Simulation summary

We ran MEAM (force field) on CoCu3 (space group R-3m) (-3% biaxial strain in the (11-20) plane) and found that its strain energy is 17.94 meV per atom and its average in-plane stress (tensile positive) is -8.244 GPa.

We ran DFT (LDA) on Na2H2OSe (space group Pm) and found that its computed minimum direct energy gap is 2.510 eV.

When rhombohedral Cu4 Ni1 (space group R-3m, rhombohedral) is calculated with AM05, the density of states within about 0.2 eV of the Fermi energy is 0.469 states/eV per atom.

We ran GFN1-xTB (tight binding) on In2Ga2As3Sb (space group R3m) (-1.5% uniaxial strain along [0001]) and found that its mean atomic volume is 26.5 Å3/atom.

We ran DFT (LDA) on InTe (space group Fm-3m) (+1% biaxial strain in the (001) plane) (remark: without LO-TO splitting) and found that its top zone-centre optical mode is 103 cm⁻¹.

We ran revPBE on orthorhombic K2 Nb1 O6 Ta1 (space group Amm2, orthorhombic) and found that its mean atomic volume is 21.0 Å3/atom.

We ran SevenNet-l3i5 (machine-learned potential) on tetragonal Ca2 O6 Sn1 Ti1 (space group P4/mmm, tetragonal) and found that its heat of formation is -2.57 eV/atom.

We ran revPBE on tetragonal Ca1 O6 Pb1 Ti2 (space group P4mm, tetragonal) (remark: doubtful: it includes the strain energy of another functional's geometry) and found that its heat of formation is -2.53 eV/atom.

We ran DFT-r2SCAN on orthorhombic K1 O6 Sc1 Zr2 (space group Pmm2, orthorhombic) and found that its m_e* is 2.69 m_e.

We ran DFT-r2SCAN on orthorhombic Mo1 N1 Ti1 (space group F222, orthorhombic) (remark: doubtful: the average over energy may be far from the value at the Fermi level itself, and can even change the other way) and found that its density of states within about 0.4 eV of the Fermi energy is 0.575 states/eV per atom.

When orthorhombic tantalum pentoxide (Ta₂O₅) (space group Cmmm, orthorhombic) (sheared by +1.5% between the [010] and [100] axes) is calculated with DFT-PBE (remark: doubtful), the m_e* is 0.41 m_e.

When trigonal Cr2 In2 O7 Tl2 (space group P-3m1, trigonal) is calculated with PBE+U, the unit cell dimension a is 5.951 Å and the lattice parameter c is 7.896 Å.

When orthorhombic Al1 N2 Sc1 (space group Pna2₁, orthorhombic) ((100) in-plane biaxial strain of -2.25%) is calculated with DFT-HSE06, the computed minimum direct energy gap is 3.478 eV.

We ran MACE-MPA-0 (machine-learned potential) on trigonal Ga1 In2 N4 Sb1 (space group P3m1, trigonal) and found that its elastic stiffness c11 is 167.4 GPa, its elastic stiffness c12 is 84.65 GPa, its elastic stiffness c13 is 82.73 GPa, its elastic stiffness c33 is 209.5 GPa and its elastic stiffness c44 is 1.56 GPa.

When tetragonal Hf1 O6 Pb2 Zr1 (space group P4/mmm, tetragonal) (in the Pb₂ZrTiO₆ lattice) is calculated with DFT-PBE, the elastic stiffness c33 is 394.0 GPa, the elastic stiffness c44 is 72.00 GPa, the VRH Poisson's ratio is 0.305, the isotropic aggregate V_P is 6.006 km/s, the polycrystalline transverse sound velocity is 3.181 km/s and the Debye temperature Θ_D from the average sound velocity is 443.9 K.

We ran DFT-PBEsol on SnGe2Si3N8 (space group C2) and found that its distance from tin to the closest atom in its first coordination shell is 1.981 Å and its maximum distance from Sn to its first-shell neighbors is 1.988 Å.

We ran SevenNet-0 (machine-learned potential) on Mg2Sn (space group Fm-3m) (on the lattice of Mg2Ge) and found that its bulk modulus B is 79 GPa.

We ran DFT-PBE on trigonal As1 Ga2 P1 (space group P3m1, trigonal) and found that its bulk modulus B is 68 GPa.

We ran PBE+U on monoclinic Ca2 Fe1 O8 P2 (space group C2/m, monoclinic) and found that its unit cell dimension a is 11.26 Å, its b-axis lattice constant is 5.192 Å, its lattice parameter c is 6.348 Å and its cell angle beta (conventional cell) is 108.3 deg.

When trigonal Al1 In1 P2 (space group P3m1, trigonal) (+1% biaxial strain in (0001), no Poisson relaxation) is calculated with DFT-PBE (remark: without LO-TO splitting), the top zone-centre optical mode is 415 cm⁻¹.

We ran PET-OMAD-S (machine-learned potential) on trigonal B2 Ga3 In1 N6 (space group P3m1, trigonal) and found that its elastic stiffness c11 is 142.8 GPa, its elastic stiffness c12 is 303.8 GPa, its elastic stiffness c13 is 104.3 GPa, its elastic stiffness c33 is 517.0 GPa and its elastic stiffness c44 is 79.42 GPa.

When monoclinic C1 N4 Ti5 (space group C2/m, monoclinic) is calculated with PET-OMat-S (machine-learned potential), the heat of formation is -1.62 eV/atom.

When rhombohedral Li2 Nb1 O6 Ta1 (space group R-3, rhombohedral) is calculated with WC, the m_e* is 0.61 m_e.

We ran GFN1-xTB (tight binding) on trigonal Bi4 Sn1 Te7 (space group P-3m1, trigonal) ((0001) in-plane biaxial strain of +0.75%) and found that its mean atomic volume is 29.6 Å3/atom.